Simulation summary

At the r2SCAN level, Ca2NF (space group I41/amd) shows an effective mass of holes in the a–b plane of 0.99 m_e and a hole effective mass along c of 1.8 m_e.
At the r2SCAN+rVV10 level, Cs2Rb3Br5 (space group C2/m) shows a mh* (19° from c*) of 2.1 m_e, a mh at 19° to [100] of 9.1 m_e and a hole effective mass along the b axis of 13 m_e.
According to r2SCAN+U, K4U3MoO12 (space group I4/mmm) has an effective mass of holes in the a–b plane of 45 m_e and a hole effective mass along c of 37 m_e.
According to r2SCAN+rVV10, Ba2IClF2 (space group P4mm) has an effective mass of holes in the a–b plane of 1.3 m_e.